DFT results

HSE06 on r²SCAN geometries run on underdense amorphous InGaZnO4 of density 5.24 g/cm³, O atom (bonded to 1 In, 1 Ga and 1 Zn; to 1 In and 2 Ga without the defect; 1.82 Å from the defect) at an O vacancy (charge +2; the missing O was bonded to 1 Ga and 2 Zn; nearest metals Zn at 1.9 Å, Zn at 2.0 Å, Ga at 2.2 Å, Zn at 3.3 Å and Ga at 3.5 Å) (remark: such values missed their lab check; a learned potential made the glass) finished: ¹⁷O quadrupole coupling C_Q (eQV_zz/h) = 4.43 MHz